Formula; Symmetry; Case; Functional; Remark; Electron effective mass [electron masses]
Cs2K3NaH4Br2; Amm2, no. 38; -; GGA-PBEsol; -; 0.52
LuSi2NbO8; I-4; -; r2SCAN+rVV10; doubtful; 5.80
Ca2Zn3CdSe2Te4; C2, no. 5; -; vdW-DF2; -; 0.11
CsLaSe2; R-3m; -; r²SCAN; -; 0.57
BeAg2SiS4; I-42m; -; LDA; -; 0.25
Mg2In3GaO8; R-3m, no. 166; -; GGA-PBEsol; -; 0.25
Rb2Li2ZnCdSe4; C222, no. 21; -; GGA-PBEsol; -; 0.18
LiZnAsO4; I-4; -; MS-PBEl; -; 0.48
Zn3Se2Te; Imm2; -; MN15-L; -; 0.13
CdZn3SeTe3; R3m, no. 160; -; r²SCAN; -; 0.11
NaAcPH; P4/nmm, no. 129; -; GGA-PBEsol; -; 0.34
CdMg2S2Se; Imm2, no. 44; -; r²SCAN; -; 0.23
CsNaS; P63/mmc, no. 194; -; LDA; -; 0.28
Cd2Mg3ZnO6; P1; -; r²SCAN; -; 0.28
Ga4BAs5; I-4; -; HISS; -; 0.29
Na2InBiI6; R3, no. 146; -; GGA-PBEsol; doubtful; 0.53
MgHgS2; Pmn21; -; GGA-PBEsol; -; 0.17
Li2MgBr2Cl2; Cmmm, no. 65; -; WC; -; 0.32
Ca2V2O7; C2/m, no. 12; -; r²SCAN; doubtful; 2.10
LiCuAl2O4; R-3m, no. 166; m/n superlattice, m = 1, n = 1; LDA; -; 0.54
CaCu2SiS4; I-42m, no. 121; -; LDA; -; 0.22
MgHfSiO5; C2/c, no. 15; -; GGA-PBEsol; -; 0.47
Ga2BP3; Cmc21, no. 36; -; PBEsol+D3; -; 0.30
Ga2Al5As5Sb2; R3m, no. 160; -; r²SCAN; -; 0.36